Simulation summary

Compound; Case; Functional; Remark; Arrhenius activation energy referenced to the adsorbed state at 250 °C [eV]; log10(k/s⁻¹) from the adsorbed state at 250 °C; log10 of the reaction probability at 250 °C
a-HfO₂ (6.7 OH/nm²); "reaction O-H* + HfCp(OMe)3 → O-Hf(C5H5)(OMe)2* + MeOH (HfCp(OMe)3 = (cyclopentadienyl)trimethoxohafnium) at a full inhibitor layer of (dimethylamino)trimethylsilane (bound by SiMe3(NMe2) + H* → SiC3H9* + C2H7N; 2.5 per nm²), less one molecule per cell,, in-plane cell area 1.19 nm², pressure of the gas 10 Pa"; transition-state theory on HSE06-D3(BJ)//r2SCAN+rVV10; "not checked against measurements; one patch of a glass that a learned potential made; with estimated vibrations"; 0.83; 5.1; -2.8